Calculated properties

According to r2SCAN+SOC, the neutral Nb_Ti defect (11-fold site) in NbTi5 (P6/mmm, #191) (36-site supercell, μ_Ti at the Ti-rich limit) (remark: doubtful: it includes the strain energy of another functional's geometry) has a defect formation energy of -0.05 eV.
According to DFT (LDA), CuSr2O2Br2(100) surface (I4/mmm, #139) (6.0 Å thin film) has a surface energy of 1.19 J/m2.
At the DFT-PBE level, a 2D sheet of WTeS (C2/m, #12) (2L) shows an electron affinity of 3.61 eV.
According to DFT-PBE, Ti4GaAlC2 (P-6m2) has a lattice constant a of 3.073 Å and a lattice constant c of 13.60 Å.